DFT results

We ran hybrid DFT (HSE06) on interstitial phosphorus in AlGaP2 (I-42d) (remark: further charges may be stable) and found that its (3+/+) level relative to the valence band maximum is 0.21 eV, its (3+/+) level's depth below the conduction band minimum is 2.07 eV, its (+/0) level relative to the valence band maximum is 0.84 eV, its (+/0) level's depth below the conduction band minimum is 1.44 eV, its (0/−) level relative to the valence band maximum is 1.37 eV and its (0/−) level's depth below the conduction band minimum is 0.92 eV. We ran hybrid DFT (HSE06) on the (20-1) surface of Ba2CuO8P2 (C2/m) (terminated by Ba over O, from the bulk band edges) and found that its electron affinity χ is 1.6 eV. When the (110) surface of MgO4RhZn (Imma) (terminated by a half-occupied layer of Zn over MgRhO4) is calculated with DFT (r2SCAN), the mean tensile surface stress (τ_11 + τ_22)/2 is 0.1 N/m. We ran DFT (r2SCAN) on the (11-21) surface of YMgAl (P-62m) (ending in MgAl over Y) and found that its electron work function is 3.8 eV. When the (11-20) surface of LaO6RhSr3 (R-3c) (terminated by 2 Sr over 2 O) is calculated with DFT (r2SCAN), the surface energy γ is 0.9 J/m2. When a vacancy on the zinc sublattice in CdTe2Zn (Cm) (2a site (0.49, 0, 0.49), most favorable growth conditions for the defect) is calculated with r2SCAN+rVV10 with HSE06 band edges, the midgap formation energy is 0.55 eV. We ran DFT (r2SCAN) on the (001) surface of CoNSr2Zn (P4/mmm) (terminated by a half-occupied layer of CoZn over Sr2N) and found that its local magnetic moment of the topmost Co atoms is 1.54 Bohr magnetons. We ran DFT (r2SCAN) on the (10-1) surface of LaPt2Ge2 (P21/c) (ending in half a plane of Pt over Pt, LaGe, Ge, Ge, LaGe, Pt, 2 Pt and Pt) and found that its vertical relaxation of surface platinum (negative towards the centre of the slab) is -0.21 angstrom. When the (10-11) surface of metallic rhodium (P63/mmc) (terminated by Rh over Rh and Rh) is calculated with DFT (r2SCAN), the surface energy γ̄ (mean of top and bottom surfaces) is 2.44 J/m2 and the mean tensile surface stress averaged over in-plane directions is 2.5 N/m. We ran DFT (r2SCAN) on the nitrogen-scandium pair (N_C–Sc_Si) in 4H-carborundum and found that its ΔE relative to the closest pair (lowest found, q = 0, d = 3.61 Å) is 1.09 eV. When Tb on Na's site in NaCuZrS3 (Cmcm) (in the growth that favours it most) is calculated with r2SCAN with HSE06 band edges (remark: further charges may be stable), the midgap formation energy is 0.26 eV. When the (0001) surface of AlF6InV (P312) (terminated by a half-occupied layer of In over 3 F, from the bulk band edges) is calculated with hybrid DFT (HSE06), the electron affinity χ is 1.6 eV. When the (010) surface of Cu2Te3Ti (C2/m) (terminated by Cu2Te3Ti over Cu2Te3Ti) is calculated with DFT (r2SCAN), the vertical relaxation of surface copper (negative towards the centre of the slab) is -0.39 angstrom and the vertical relaxation of surface titanium (negative towards the centre of the slab) is -0.61 angstrom. We ran DFT (r2SCAN) on the (100) surface of barium disilicate (C2/c) (terminated by a half-occupied layer of O over a half-occupied layer of SiO, a half-occupied layer of SiO, a half-occupied layer of O and O, from the bulk band edges) and found that its IP is 7.7 eV. When the carbon-zirconium pair (C_Al–Zr_Al) in α-aluminium oxide is calculated with DFT (r2SCAN) (remark: C_Al–Zr_Al(0) has rearranged away from the named sites; C_Al–Zr_Al(-2) has rearranged away from the named sites; the host may rearrange around C_Al–Zr_Al(-2)), the (0/2−) level relative to the valence band maximum is 4.92 eV. When the (111) surface of cesium tetrachloroplatinate(II) (P4/mmm) (terminated by Cl over Cs2PtCl2, from the bulk band edges) is calculated with r2SCAN+rVV10, the IP is 5.8 eV.